Calculated properties

Q: What does DFT-r2SCAN give for the calcium yttrium rhodium oxide Ca3YRhO6 in R-3c, rhombohedral?
A: The volume is 13 Å³ per atom.

Q: What does r2SCAN+rVV10 give for the strontium manganese arsenide Sr2MnAs2 in Cmc21, orthorhombic?
A: The calculated band gap is 1.3 eV.

Task: estimate the r2SCAN+U result for Fe1 O8 P2 Pa1 in P-1, triclinic.
Answer: mean Bader basin volume (Fe) 10.0 Å³, mean Bader basin volume (Pa) 17.1 Å³, mean Bader basin volume (P) 2.7 Å³ and mean Bader basin volume (O) 14.6 Å³

Task: estimate the DFT-r2SCAN result for the lanthanum nickel platinum arsenide La2NiPt4As3 in P-4m2, tetragonal.
Answer: mean Bader basin volume (La) 20.8 Å³, mean Bader basin volume (Ni) 13.0 Å³, mean Bader basin volume (Pt) 21.3 Å³ and mean Bader basin volume (As) 17.1 Å³